DFT-r2SCAN predicts that a neutral phosphorus vacancy (site 6 of 6) in In3GaAl2P6 (Pm, No. 6) (24-atom supercell, referenced to the pure elements) has a ΔEf of 3.90 eV. WC predicts that Fe substituting for Sn in SrSnO3 (Imma) (1 in 6) has a net spin magnetisation per cell of 4 Bohr magnetons and a highest spin moment of any atom of 3.273 Bohr magnetons.